transition-state theory on optB88-vdW//r²SCAN+rVV10 predicts that the reaction [C6H6N]* + Ru(tmm)(CO)3 → [C6H6N]Ru(tmm)(CO)2* + CO (Ru(tmm)(CO)3 = tricarbonyl(trimethylenemethane)ruthenium) at a full inhibitor layer of aniline (bound by aniline → C6H6N* + ½ H2; 3.0 per nm²), less one molecule per cell, on bare Rh(111) (0.99 nm² cell, gas at 10 Pa) (remark: not checked against measurements; from a constrained structure, not a true saddle; its electronic state is in doubt; r2SCAN+rVV10's magnetism here may be an artefact; the product can fall back, so it assumes a further step that takes 1 s; with estimated vibrations) has a log10 of the net rate per site in s⁻¹ at 150 °C, ignoring competing reactions of 3.0, a log10 of the net rate per site in s⁻¹ at 250 °C, ignoring competing reactions of 0.5 and a log10 of the net rate per site in s⁻¹ at 350 °C, ignoring competing reactions of -0.5.